the aq. reaction producing Si(OH)(GeH3)3 + H2 from H2O + SiH(GeH3)3 (1 mol dm⁻³ in pure water, undissociated forms, no explicit solvent) was studied in ωB97M-V/SMD//B3LYP-D4 (remark: checked against only a few measurements), where its Gibbs energy of reaction at 25 °C equals -39.4 kJ/mol and its electronic energy of reaction equals -25.1 kJ/mol.

Within LC-ωPBE-D3(BJ)/SMD//B3LYP-D4, the aqueous reaction HF + Si(GeH3)2(SiH3)(SiH2OH) → SiH2F(OH) + SiH(GeH3)2(SiH3) (undissociated molecules at 1 mol/L in pure water, no explicit solvent) (remark: checked against only a few measurements; the continuum hydrates HF too weakly) is found to have a Gibbs energy of reaction at 25 °C of -120.1 kJ/mol.

Within r2SCAN-D4/SMD//B3LYP-D4, the aq. reaction producing HBr + GeHBr(GeH3)2 from Br2 + GeH2(GeH3)2 (1 mol dm⁻³ in pure water, undissociated forms, no explicit solvent) (remark: checked against only a few measurements) is found to have a Gibbs energy of reaction at 25 °C of -189.7 kJ/mol.

Within ωB97M-V/C-PCM//B3LYP-D4, the aq. reaction producing CH3COOH + GeF(SiH3)2(OSiH3) from CH3C(O)OOH + GeF(SiH3)3 (1 mol dm⁻³ in pure water, undissociated forms, no explicit solvent) (remark: checked against only a few measurements) is found to have a Gibbs energy of reaction at 25 °C of -440.0 kJ/mol.

the aq. reaction producing Si(OH)2(SiH3)(OSiH3) + SiH4 from H2O + Si(OH)(SiH3)2(OSiH3) (1 mol dm⁻³ in pure water, undissociated forms, no explicit solvent) was studied in PBE0-D3(BJ)/SMD//B3LYP-D4 (remark: checked against only a few measurements), where its Gibbs energy of reaction at 25 °C equals -106.6 kJ/mol.

Within ωB97M-V/SMD//B3LYP-D4, the aqueous reaction H3PO4 + Sb(OH)2(OSb(OH)2) → P(O)(OH)2(OSb(OH)2) + Sb(OH)3 (undissociated molecules at 1 mol/L in pure water, no explicit solvent) (remark: checked against only a few measurements) is found to have a Gibbs energy of reaction at 25 °C of -25.3 kJ/mol and an electronic energy of reaction of -23.5 kJ/mol.

the aqueous reaction SiF4 + H2O2 → HF + SiF3(OOH) (undissociated molecules at 1 mol/L in pure water, no explicit solvent) was studied in ωB97M-V/SMD//B3LYP-D4 (remark: checked against only a few measurements; the continuum hydrates HF too weakly), where its Gibbs energy of reaction at 25 °C equals 52.8 kJ/mol and its electronic energy of reaction equals 49.9 kJ/mol.

Within LC-ωPBE-D3(BJ)/SMD//B3LYP-D4, the aq. reaction producing SiF(OH)(GeH3)(SiH3) + H2 from HF + SiH(OH)(GeH3)(SiH3) (1 mol dm⁻³ in pure water, undissociated forms, no explicit solvent) (remark: checked against only a few measurements; the continuum hydrates HF too weakly) is found to have a Gibbs energy of reaction at 25 °C of -103.5 kJ/mol.

the aq. reaction producing CH3COOH + Si(OH)(SiH3)(SnH3)(OSiH3) from CH3C(O)OOH + Si(OH)(SiH3)2(SnH3) (1 mol dm⁻³ in pure water, undissociated forms, no explicit solvent) was studied in ωB97M-V/C-PCM//B3LYP-D4 (remark: checked against only a few measurements), where its Gibbs energy of reaction at 25 °C equals -518.7 kJ/mol.

the aq. reaction producing SiH3(NH2) + SiH3(OH) from H2O + SiH3(NHSiH3) (1 mol dm⁻³ in pure water, undissociated forms, no explicit solvent) was studied in PBE0-D3(BJ)/SMD//B3LYP-D4 (remark: checked against only a few measurements), where its Gibbs energy of reaction at 25 °C equals -26.4 kJ/mol.

the SiF(OSiH3)3 + H3PO4 reaction leading to HF + Si(OSiH3)3(OP(O)(OH)2) in an aqueous medium (1 mol dm⁻³ in pure water, undissociated forms, no explicit solvent) was studied in DLPNO-CCSD(T)/CBS//B3LYP-D4 plus ωB97M-V/SMD solvation (remark: checked against only a few measurements; the continuum hydrates HF too weakly), where its Gibbs energy of reaction at 25 °C equals 40.1 kJ/mol.

the aq. reaction producing H2O + Ga(OH)2(OPH2)(H2O) from H2O2 + Ga(OH)2(PH2)(H2O) (1 mol dm⁻³ in pure water, undissociated forms, no explicit solvent) was studied in PBE0-D3(BJ)/SMD//B3LYP-D4 (remark: checked against only a few measurements), where its Gibbs energy of reaction at 25 °C equals -322.6 kJ/mol.

Within ωB97M-V/SMD//B3LYP-D4, the reaction between H2O2 and Zn(OH)(OIn(OH)2(H2O))(H2O)2 in water yielding Zn(OH)(OOH)(H2O)2 and In(OH)3(H2O) (1 mol dm⁻³ in pure water, undissociated forms, no explicit solvent) (remark: checked against only a few measurements) is found to have a Gibbs energy of reaction at 25 °C of 61.5 kJ/mol and an electronic energy of reaction of 84.8 kJ/mol.

Within ωB97M-V/C-PCM//B3LYP-D4, the aq. reaction producing SiF(OSiH3)3 + H2O from HF + Si(OH)(OSiH3)3 (1 mol dm⁻³ in pure water, undissociated forms, no explicit solvent) (remark: checked against only a few measurements) is found to have a Gibbs energy of reaction at 25 °C of -30.3 kJ/mol.

the Si(NH2)3(NHSiF3) + H3PO4 reaction leading to SiF3(NH2) + Si(NH2)3(OP(O)(OH)2) in an aqueous medium (1 mol dm⁻³ in pure water, undissociated forms, no explicit solvent) was studied in LC-ωPBE-D3(BJ)/SMD//B3LYP-D4 (remark: checked against only a few measurements), where its Gibbs energy of reaction at 25 °C equals -78.3 kJ/mol.

the aqueous reaction H3PO4 + Si(OH)3(OSiF(OH)2) → SiF(OH)2(OP(O)(OH)2) + Si(OH)4 (undissociated molecules at 1 mol/L in pure water, no explicit solvent) was studied in r2SCAN-D4/SMD//B3LYP-D4 (remark: checked against only a few measurements), where its Gibbs energy of reaction at 25 °C equals 15.9 kJ/mol.

the aqueous reaction H2O2 + H10Si5 (SMILES [SiH2]1[SiH2][SiH2][SiH2][SiH2]1) → H2O + H10OSi5 (SMILES O1[SiH2][SiH2][SiH2][SiH2][SiH2]1) (1 mol dm⁻³ in pure water, undissociated forms, no explicit solvent) was studied in DLPNO-CCSD(T)/CBS//B3LYP-D4 plus ωB97M-V/SMD solvation (remark: checked against only a few measurements), where its Gibbs energy of reaction at 25 °C equals -494.4 kJ/mol.

the aqueous reaction H2O + H10O7Si5 (SMILES O[Si]1(O)O[SiH2]O[SiH2]O[SiH2]O[SiH2]O1) → Si(OH)3(OSiH2OSiH2OSiH2OSiH2OH) (1 mol dm⁻³ in pure water, undissociated forms, no explicit solvent) was studied in PBE0-D3(BJ)/SMD//B3LYP-D4 (remark: checked against only a few measurements), where its Gibbs energy of reaction at 25 °C equals 22.2 kJ/mol.

Within r2SCAN-D4/SMD//B3LYP-D4, the aq. reaction producing HF + SiH3(OH) from SiH3F + H2O (1 mol dm⁻³ in pure water, undissociated forms, no explicit solvent) (remark: checked against only a few measurements; the continuum hydrates HF too weakly) is found to have a Gibbs energy of reaction at 25 °C of 33.2 kJ/mol.

the aqueous reaction CH3C(O)OOH + Si(OH)(AsH2)(SiH3)2 → CH3COOH + Si(OH)(AsH2)(SiH3)(OSiH3) (undissociated molecules at 1 mol/L in pure water, no explicit solvent) was studied in r2SCAN-D4/SMD//B3LYP-D4 (remark: checked against only a few measurements), where its Gibbs energy of reaction at 25 °C equals -503.7 kJ/mol.

the aqueous reaction NH2OH + SiF2(OH)(OSiH3) → SiF2(OH)(ONH2) + SiH3(OH) (undissociated molecules at 1 mol/L in pure water, no explicit solvent) was studied in PBE0-D3(BJ)/SMD//B3LYP-D4 (remark: checked against only a few measurements), where its Gibbs energy of reaction at 25 °C equals 22.2 kJ/mol.

Within DLPNO-CCSD(T)/CBS//B3LYP-D4 plus ωB97M-V/SMD solvation, the aqueous reaction HCl + Ga(OH)2(OGaF(OH)(H2O))(H2O) → GaFCl(OH)(H2O) + Ga(OH)3(H2O) (undissociated molecules at 1 mol/L in pure water, no explicit solvent) (remark: checked against only a few measurements) is found to have a Gibbs energy of reaction at 25 °C of -28.9 kJ/mol.

the aqueous-phase reaction of Si(OH)(CH3)3 with H3PO4 to form Si(CH3)3(OP(O)(OH)2) and H2O (1 mol dm⁻³ in pure water, undissociated forms, no explicit solvent) was studied in ωB97M-V/C-PCM//B3LYP-D4 (remark: checked against only a few measurements), where its Gibbs energy of reaction at 25 °C equals -7.2 kJ/mol.

the aq. reaction producing H2SO4 + Si(OH)3(OCH2SiH3) from S(O)2(OH)(OOH) + Si(OH)3(CH2SiH3) (1 mol dm⁻³ in pure water, undissociated forms, no explicit solvent) was studied in ωB97M-V/SMD//B3LYP-D4 (remark: checked against only a few measurements), where its Gibbs energy of reaction at 25 °C equals -329.1 kJ/mol and its electronic energy of reaction equals -334.0 kJ/mol.

the aqueous reaction Si(OH)3(N(CH3)2) + H3PO4 → CH3(NHCH3) + Si(OH)3(OP(O)(OH)2) (1 mol dm⁻³ in pure water, undissociated forms, no explicit solvent) was studied in DLPNO-CCSD(T)/CBS//B3LYP-D4 plus ωB97M-V/SMD solvation (remark: checked against only a few measurements), where its Gibbs energy of reaction at 25 °C equals -56.7 kJ/mol.

Within PBE0-D3(BJ)/SMD//B3LYP-D4, the aqueous reaction H3PO4 + Al(OH)2(OAlF(OH)(H2O))(H2O) → P(O)(OH)2(OAlF(OH)(H2O)) + Al(OH)3(H2O) (1 mol dm⁻³ in pure water, undissociated forms, no explicit solvent) (remark: checked against only a few measurements) is found to have a Gibbs energy of reaction at 25 °C of 4.1 kJ/mol.

the aq. reaction producing GeH3(NH2) + GeF(OH)3 from HF + Ge(OH)3(NHGeH3) (1 mol dm⁻³ in pure water, undissociated forms, no explicit solvent) was studied in ωB97M-V/C-PCM//B3LYP-D4 (remark: checked against only a few measurements), where its Gibbs energy of reaction at 25 °C equals -36.1 kJ/mol.

Within PBE0-D3(BJ)/SMD//B3LYP-D4, the aq. reaction producing SiF3(NH2) + SiF(NH2)3 from HF + Si(NH2)3(NHSiF3) (1 mol dm⁻³ in pure water, undissociated forms, no explicit solvent) (remark: checked against only a few measurements; the continuum hydrates HF too weakly) is found to have a Gibbs energy of reaction at 25 °C of -80.5 kJ/mol.

the aq. reaction producing H2SO4 + GeH(OH)(GeH3)2 from S(O)2(OH)(OOH) + GeH2(GeH3)2 (1 mol dm⁻³ in pure water, undissociated forms, no explicit solvent) was studied in ωB97M-V/SMD//B3LYP-D4 (remark: checked against only a few measurements), where its Gibbs energy of reaction at 25 °C equals -373.3 kJ/mol and its electronic energy of reaction equals -379.0 kJ/mol.

the aq. reaction producing SiH3(OH) + GeH4 from H2O + SiH3(GeH3) (1 mol dm⁻³ in pure water, undissociated forms, no explicit solvent) was studied in PBE0-D3(BJ)/SMD//B3LYP-D4 (remark: checked against only a few measurements), where its Gibbs energy of reaction at 25 °C equals -51.5 kJ/mol.

the reaction in water with HBr and Sn(OH)3(OSn(OH)3) as reactants and SnBr(OH)3 and Sn(OH)4 as products (1 mol dm⁻³ in pure water, undissociated forms, no explicit solvent) was studied in PBE0-D3(BJ)/SMD//B3LYP-D4 (remark: checked against only a few measurements), where its Gibbs energy of reaction at 25 °C equals -84.1 kJ/mol.

Within DLPNO-CCSD(T)/CBS//B3LYP-D4 plus ωB97M-V/SMD solvation, the aq. reaction producing SiF3(OSiH3) + SiH3(OH) from HF + SiF2(OSiH3)2 (1 mol dm⁻³ in pure water, undissociated forms, no explicit solvent) (remark: checked against only a few measurements; the continuum hydrates HF too weakly) is found to have a Gibbs energy of reaction at 25 °C of -13.4 kJ/mol.